First-principles data

According to PBEsol, ordered PbSe₀.₆Te₀.₄ (C2/m, No. 12) ((0001) plane strained biaxially by -0.8%) has a calculated direct band gap of 0.351 eV.
At the vdW-DF level, B2AlSb3 (Imm2) shows an atomic volume of 23.1 Å³ per atom.
According to PBEsol, SrGeS3 (R3m) has an atomic volume of 21.4 Å³ per atom.
At the PET-MAD-S 1.6 (machine-learned potential) level, GeSi₂ (P3̄m1, No. 164) shows a shear modulus (VRH average) of 50.35 GPa, a VRH Young's modulus of 125.2 GPa, a single-crystal elastic constant C11 of 156.7 GPa, a single-crystal elastic constant C12 of 49.18 GPa, a single-crystal elastic constant C13 of 39.14 GPa and a single-crystal elastic constant C33 of 164.3 GPa.
According to PBE, ordered PbGe₀.₅Si₂.₅ (Cmm2, No. 35) (uniaxial strain ε = +0.8% along [001]) has a lattice parameter a of 8.206 angstrom, a lattice parameter b of 8.249 angstrom, a unit-cell edge length c of 6.025 angstrom, a density of 5.109 g cm⁻³, a mean nearest-neighbor separation of 2.490 angstrom and a shortest Ge–X distance (X in the first shell) of 2.471 angstrom.
At the PBE level, fluorite CaF₂ shows a frequency of the lowest Γ-point optical mode (negative values denote imaginary frequencies) of 233.6 cm^-1 and a direction-averaged optical dielectric constant of 2.254. When it is measured, the electronic permittivity is 2.06 (fluorite, at optical frequencies).
According to PBEsol, ordered SnS₀.₂₅Se₀.₅Te₀.₂₅ (C2/m, No. 12) has a calculated electronic band gap of 0.00 eV.
At the PBEsol level, AgAlAs₂P₂ (C2, No. 5) (under 0.5 GPa pressure) (remark: doubtful) shows a direction-averaged optical dielectric constant of 15.34 and a zero-frequency electronic refractive index (directional average) of 3.917.
At the WC level, HfZrN2 (Cm) (remark: doubtful: it includes the strain energy of another functional's geometry) shows an E_f of -1.93 eV per atom.
At the RPBE level, In₂GaAl₃N₆ (P31m, No. 157) (uniaxial strain ε = +2.4% along [0001]) shows an electron effective mass m* of 0.17 m_e.
According to AM05, Ni₃Sn₂Sb₂ (C2/m, No. 12) (shear strain of +0.75% between the [010] and [100] directions) has a calculated electronic band gap of 0.00 eV.
At the SevenNet-l3i5 (machine-learned potential) level, CaZnSn2O6 (R3) shows an atomic volume of 12.9 Å³ per atom.